Q: What does r2SCAN give for IrZn15O12S4 in Cm?
A: The volume is 14 Å³/atom.